DFT results

r²SCAN+U gives Ce2O4SeSi in Pbcm a bulk over shear modulus of 2.04, a longitudinal sound speed of 5.44 km/s, a transverse sound speed of 2.96 km/s, a mean sound speed of 3.31 km/s, a Debye temperature of 392 K and a minimum lattice thermal conductivity of 1.0 W/(m K).

r²SCAN+rVV10 predicts that the strontium zinc indium nitride Sr2ZnInN in P2_1/m has a mean Bader basin volume (Sr) of 20.5 Å³, a mean Bader basin volume (Zn) of 23.0 Å³, a mean Bader basin volume (In) of 43.8 Å³ and a mean Bader basin volume (N) of 18.9 Å³.

r²SCAN+rVV10 predicts that the lanthanum silver scandium selenide La2AgScSe5 in Cmc2_1 has a volume of 24.6 Å³ per atom.

DFT-r2SCAN predicts that BaAg2Zn5 intermetallic in Immm has a unscreened plasma energy of free electrons of 5.26 eV, a least unscreened plasma energy over polarisations of 4.44 eV, a lowest plasmon of 9.90 eV, a plasmonic quality −ε1/ε2 at 633 nm of 1.1, a sunlight absorbed by an opaque piece of 24 % and a daylight through a 10 nm film of 27 %.

DFT-r2SCAN gives AgGa2 intermetallic in I4/mcm a reflectance (450 nm) of 80 %, a reflectance (550 nm) of 80 %, a reflectance (633 nm) of 80 % and a reflectance (650 nm) of 80 %.

r²SCAN+rVV10 predicts that C36H38 in P-1 has a mean Bader basin volume (C) of 9.4 Å³ and a mean Bader basin volume (H) of 6.8 Å³.

DFT-r2SCAN predicts that the yttrium chromium silicide YCr6Si6 in Amm2 has an elastic constant (C11) of 352 GPa, an elastic constant (C12) of 26.2 GPa, an elastic constant (C13) of 29.2 GPa, an elastic constant (C22) of 173 GPa, an elastic constant (C23) of 1.6 GPa and an elastic constant (C33) of 208 GPa.

DFT-r2SCAN predicts that BaLa5In6 intermetallic in P2/m has a colour CIELAB (L*) of 82, a colour CIELAB (a*) of -1, a colour CIELAB (b*) of 4 and a colour CIELAB (C*) of 4.